Calculated properties

| Crystal | Space group | Functional | Result |
|---|---|---|---|
| RbCaH2F | P4/mmm | r2SCAN | electron eff. mass (ab plane) 0.46 mₑ; effective electron mass in the c direction 0.69 mₑ |
| ordered Rb2AuI0.5Br0.5 | P2/m, monoclinic | r²SCAN+rVV10 | minimum rubidium–gold bond distance d_min 3.41 Å; minimum rubidium–bromine bond distance d_min 3.47 Å; minimum rubidium–iodine bond distance d_min 3.56 Å |
| TlNiO3 | Pnma, orthorhombic | r²SCAN+U | magnetic moment per atom 0.20 Bohr magnetons per atom |
| FrGdSe2 | R-3m, rhombohedral | r²SCAN+rVV10 shifted to the HSE06 gap | refractive index at 589 nm (E ⊥ c) 2.52; refractive index along the c axis at 589 nm 2.43 |
| Rb2Na2BaBi2 | R-3m | r²SCAN+rVV10 shifted to the HSE06 gap | computed optical absorption onset relative to Eg 0.20 eV; photon energy hν at the 10 per micron onset of direct absorption 1.63 eV; linear absorption coefficient (direct transitions, 589 nm) 15 per μm; ideal PCE at 0.5 μm absorber thickness (direct transitions only) 18.7 % |
| Sc5MgGa3 | P63/mcm, hexagonal | r2SCAN | magnetic moment per atom 0.00 Bohr magnetons per atom |
| AcSc(PO4)2 | P-3m1 | r2SCAN | formation energy relative to the convex hull 41 meV per atom; atomization energy per atom 6.30 eV per atom; calculated density 4.60 g/cm3; formation energy with SOC -3.205 eV per atom |
| Na5SbS4Cl2 | Amm2, orthorhombic | r²SCAN+rVV10 | energy separation ΔE to the next valence band 0.22 eV |